DFT results

We ran ωB97M-V/SMD//B3LYP-D4 with no outer waters on the [Cd(H2PO4)(H2O)5]⁺ cation in water (octahedral, singlet, ligand bound by 1 phosphoryl O, protonated at phosphoryl O ×2; ligand, in any protonation state: phosphate) and found that its Wiberg bond order from Cd to the ligand's phosphoryl O is 0.13, its lowest Wiberg index between cadmium and an aqua ligand is 0.10 and its max. WBI(Cd–OH2) is 0.11.